Simulation summary

compound & space group & case & functional & remark & result \\
\hline
Rh5Co & P-3m1 & +1% biaxial strain in the (0001) plane, other dimensions held & r²SCAN & - & net magnetic moment 0.5 μB/atom \\
hexagonal Au$_2$Bi$_3$ & P6$_3$/mmc, no. 194 & - & AM05 & - & volume 27 Å³/atom \\
monoclinic PdGaF$_6$ & C2/m, no. 12 & - & LDA & doubtful: it includes the strain energy of another functional's geometry & formation energy -2.0 eV/atom \\
HfV4CN4 & R3m & on the lattice of HfNb4CN4 & PBEsol & doubtful & net magnetic moment 0.1 μB/atom \\
tetragonal NaIn$_3$P$_2$Te$_2$ & P-4m2, no. 115 & - & CAM-B3LYP & - & calculated band gap 3.8 eV \\
tetragonal Co$_2$PtGa$_3$ & P4/mmm, no. 123 & cell parameters taken from Ru$_2$PtGa$_3$ & LDA & - & net magnetic moment 0.2 μB/atom \\
hexagonal CaGaPb & P6$_3$/mmc, no. 194 & - & SevenNet-l3i5 (machine-learned potential) & - & volume 27 Å³/atom \\
hexagonal TiPdS$_2$ & P-6m2, no. 187 & - & r²SCAN & - & bulk modulus 97 GPa \\